DFT results

SCAN0 run on AgAlO2 in Pna21, +3% uniaxial strain along [001] finished: calculated Eg (direct) = 3.550 eV
r2SCAN+D3(BJ)-ATM run on rubidium gold copper selenide (Rb2AuCuSe2) in C2/m finished: calculated Eg (direct) = 1.713 eV
HSEsol run on CaSeSnTe in Pmm2 finished: calculated Eg (direct) = 0.638 eV
DD-RSH-CAM run on SiS2 in P42/nmc, on the lattice of GeS2 finished: calculated Eg (direct) = 3.441 eV
AM05 run on AgSnGaF6 in P312, at 20 GPa finished: calculated Eg (direct) = 1.787 eV
HSE06 run on lead mercury sulfide (PbHgS2) in Pmc21, at the lattice parameters of CdHgS2 finished: calculated Eg (direct) = 1.482 eV
DD-r2SCANH run on Mg5ZnO6 in P-6m2, +2% biaxial strain in the (11-20) plane finished: calculated Eg (direct) = 5.989 eV
PBEsol run on pyrite-type N2Si, +0.5% [110] uniaxial strain finished: calculated Eg (direct) = 5.631 eV